We ran r2SCAN+rVV10 on bare ZrO$_{2}$(001) (monoclinic, rearranged, 5.6 HBr adsorbed per nm²) (surface unit cell of 1.07 nm²) (remark: a rebuilt layer, which a real surface needn't reach; from a provisional projection) and found that its mean H-O ICOHP for added H bonded to 1 O is -9.02 eV and its mean H-O bond order (ICOBI) for added H bonded to 1 O is 0.74.